Simulation summary

Sn3SiO8 (space group Cmmm), Pmmm ordered phase, 50% dissimilar pairs; WC (remark: doubtful: it includes the strain energy of another functional's geometry); energy relative to the Immm ordering -15.64 meV/atom
Ni3Cu3Sb2 (nickel copper antimonide) (space group P-4m2); DFT-PBEsol; electronic density of states near the Fermi level (within about 0.2 eV) 0.519 states/eV per atom